r2SCAN+U run on CrPbO3 (space group Pnma) finished: theoretical E_gap = 0.00 eV
r2SCAN+rVV10 run on Co(NH3)(NH2)Cl (space group P1) finished: largest atomic magnetic moment = 2.35 μ_B, μ_0M = 0.00 T, energy of the lowest non-ferromagnetic order relative to the ferromagnetic state = -85 meV per magnetic atom
DFT-PBE run on U3BaTe5 (space group Cmcm) finished: magnetic moment per atom = 1.06 Bohr magnetons per atom
DFT-PBE run on Zn3NdP3 (space group P63/mmc) finished: ΔH_f = -0.61 eV/atom
DFT-HSE06 run on TlRbSeO3 (space group P-3) finished: theoretical E_g^dir = 3.74 eV
DFT-r2SCAN run on KTaP2O8 (space group P-3) finished: crystal density = 3.78 g/cc, energy above the convex hull of competing phases = -2 meV/atom, atomization energy per atom = 5.85 eV/atom
DFT-r2SCAN run on VCr2S4 (space group C2/m) finished: theoretical E_gap = 0.48 eV
r2SCAN+rVV10 run on SnTe2S6 (space group R-3) finished: theoretical E_g^dir = 1.97 eV
DFT-r2SCAN run on Ni3Co3BP2 (space group P-62m) finished: cell volume per atom = 9.9 Å³/atom
DFT-r2SCAN run on NiIr2 (space group P4/mmm) finished: ΔH_f = 0.01 eV/atom
DFT-PBE run on NdAg3Te3 (space group R-3), treated as non-magnetic finished: crystal density = 6.98 g/cc
DFT-PBE run on Gd3S5 (space group P1) finished: magnetic moment per atom = 0.00 Bohr magnetons per atom